First-principles data

With r²SCAN, we obtain for Ca$_{3}$Sn$_{3}$O$_{4}$ [P$\bar{3}$m1, #164] a density of 4.93 g/cc, an E$_{coh}$ per atom of 4.85 eV per atom and a DOS at the Fermi level of 0.21 per eV per atom.
Calculations on CoMnFeCrN$_{4}$ [Pmma, #51] with r²SCAN yield a density of 4.14 g/cc, a signed distance to the hull of all other phases (positive above) of 78 meV/atom, an E$_{coh}$ per atom of 4.75 eV per atom and a DOS at the Fermi level of 0.24 per eV per atom.
With r2SCAN+rVV10, we obtain for TiGe$_{3}$N$_{5}$ [Pnma, #62] a density of 4.29 g/cc, a signed distance to the hull of all other phases (positive above) of 95 meV/atom and an E$_{coh}$ per atom of 5.10 eV per atom.
With r²SCAN, we obtain for Fe$_{3}$GaGe$_{2}$ [P6/mmm, #191] a density of 7.29 g/cc, a signed distance to the hull of all other phases (positive above) of 1 meV/atom, an E$_{coh}$ per atom of 4.18 eV per atom and a DOS at the Fermi level of 0.30 per eV per atom.
With r²SCAN, we obtain for Na$_{3}$TbHfO$_{5}$ [P2/c, #13] a density of 6.19 g/cc and a signed distance to the hull of all other phases (positive above) of 19 meV/atom.
With r²SCAN, we obtain for CoCr3Te6 [P-31c] a density of 6.70 g/cc, a signed distance to the hull of all other phases (positive above) of 68 meV/atom, an E$_{coh}$ per atom of 3.19 eV per atom and a DOS at the Fermi level of 0.38 per eV per atom.
With r2SCAN+U, we obtain for CaSmNiFeO$_{6}$ [Pc, #7] a density of 6.13 g/cc and a signed distance to the hull of all other phases (positive above) of -2 meV/atom.
With r²SCAN, we obtain for YMnB$_{2}$ [Pnma, #62] (spin polarisation off) a density of 5.96 g/cc, an E$_{coh}$ per atom of 5.30 eV per atom and a DOS at the Fermi level of 0.094 per eV per atom.
With r²SCAN, we obtain for Ta3B [P42/n] a density of 15.50 g/cc, a signed distance to the hull of all other phases (positive above) of 89 meV/atom, an E$_{coh}$ per atom of 7.89 eV per atom and a DOS at the Fermi level of 0.56 per eV per atom.
Calculations on NbSeF$_{2}$ [P$\bar{1}$, #2] with r2SCAN+rVV10 yield a density of 4.75 g/cc, a signed distance to the hull of all other phases (positive above) of 29 meV/atom, an E$_{coh}$ per atom of 5.22 eV per atom and a DOS at the Fermi level of 0.17 per eV per atom.
Calculations on Cr$_{3}$CAs [Cmcm, #63] with r²SCAN yield a density of 6.41 g/cc, a signed distance to the hull of all other phases (positive above) of 57 meV/atom, an E$_{coh}$ per atom of 4.30 eV per atom and a DOS at the Fermi level of 0.31 per eV per atom.
With r²SCAN, we obtain for GaHf$_{3}$N$_{5}$ [C2/m, #12] a density of 10.01 g/cc, a signed distance to the hull of all other phases (positive above) of 83 meV/atom and an E$_{coh}$ per atom of 6.62 eV per atom.
With r2SCAN+U, we obtain for NiAl$_{5}$O$_{6}$(OH)$_{6}$ [Pmn2$_{1}$, #31] a density of 3.65 g/cc and a signed distance to the hull of all other phases (positive above) of 15 meV/atom.
Calculations on GdRuO$_{4}$ [Pc, #7] with r²SCAN yield a density of 7.28 g/cc, a signed distance to the hull of all other phases (positive above) of 61 meV/atom and an E$_{coh}$ per atom of 5.80 eV per atom.
With r²SCAN, we obtain for CaNF [P4/nmm, #129] a density of 3.15 g/cc, a signed distance to the hull of all other phases (positive above) of 76 meV/atom and an E$_{coh}$ per atom of 4.95 eV per atom.
With r²SCAN, we obtain for Sr$_{3}$Y$_{2}$Si$_{3}$ [Pc, #7] a density of 3.59 g/cc, a signed distance to the hull of all other phases (positive above) of 35 meV/atom, an E$_{coh}$ per atom of 4.04 eV per atom and a DOS at the Fermi level of 0.36 per eV per atom.